Ru(acac)2(CO)2 adsorbed on Ru(0001) precovered with 12.6 Si per nm², 1.59 nm² cell, acac: acetylacetonate | r²SCAN+rVV10//rev-vdW-DF2 (remark: the same calculation in rev-vdW-DF2 missed its lab check on clean surfaces; the surface itself rearranges; an adsorbed state may be short-lived; the layer has a lower arrangement that the search missed; the search may have missed a lower arrangement of the layer; it binds differently on the clean surface) | adsorption energy difference from the bare surface (positive if weaker): 2.87 eV
Si(001)-2×1 with adsorbed H on all spectator sites, band of the antisymmetric B-H stretch of BH2 bonded to two Si (one mode per cell) at the reacting site after the step B2H6(g) → BH3* + BH3(g) (at the two atoms of one dimer (bare Si and bare Si)), 2.4 nm² cell | PBEsol (remark: the product may have lower forms) | average interatomic distance in the bonds that stretch: 1.210 Å
free pair of neutral potassium and tellurium atoms, lowest electronic state found, relative to the separate atoms | scalar-relativistic ωB97M-V (remark: not checked against measurements) | potential energy of interaction with the atoms 2 Å apart: 3.870 eV | potential energy of interaction with the atoms 2.2 Å apart: 0.886 eV | potential energy of interaction with the atoms 2.4 Å apart: -0.730 eV | potential energy of interaction with the atoms 2.6 Å apart: -1.553 eV
clean TiN(100), reaction SiMe3(NEt2) → C7H18NSi* + H* (by C-H scission, with the H going to the surface's N; SiMe3(NEt2) = (diethylamino)trimethylsilane), 1.16 nm² cell, gas at 10 Pa | transition-state theory on rev-vdW-DF2//r²SCAN+rVV10 (remark: this method missed its lab check on sticking probabilities; with estimated vibrations) | log10 of the first-order rate constant for reaction of the adsorbed species, in s⁻¹, at 250 °C: 1.9
wurtzite-structure AlN containing 12.5 at.% magnesium and 4.17 at.% molybdenum relative to total cations, stress-free, one quasi-random Al40Mg6Mo2N48 cell, lowest unconstrained path found for polarization reversal in 48 formula units | r2SCAN (remark: not checked against measurements) | energy barrier for polarization reversal: 70.2 meV per formula unit
wurtzite GaN (P63mc), Sn on Ga's site next to a vacancy of N, net spin 0 μB at charge +2 and 1 μB at charge +1 | HISS (remark: such barriers missed their lab check, and real ones can be far lower) | electron capture barrier from Marcus theory (initial charge state +2): 0.03 eV | hole capture barrier Eb (classical, CCD, initial charge state q = +1): 2.17 eV | Marcus-theory energy barrier to hole capture, initial charge +1: 1.68 eV
Ti-substituted Hf0.5Zr0.5O2 (monoclinic, P21/c) with a Ti cation fraction of 6.25%, clamped to the polar phase's (001) plane at +1% biaxial strain, in its own lowest orientation, one quasi-random Hf15Zr15Ti2O64 cell | r²SCAN+rVV10 | mass density: 7.772 g/cm3 | effective polar phonon wavenumber: 330 1/cm
gaseous In(SH), name: (sulfanyl)indium | binary-encounter-Bethe (BEB) theory on Hartree-Fock orbitals with an ωB97M-V threshold (remark: not checked against measurements) | total electron ionization cross section at 70 eV: 8.72 Å² | total electron ionization cross section at 100 eV: 8.18 Å² | total electron ionization cross section at 200 eV: 6.31 Å² | total electron ionization cross section at 500 eV: 3.72 Å² | total electron ionization cross section at 1000 eV: 2.27 Å²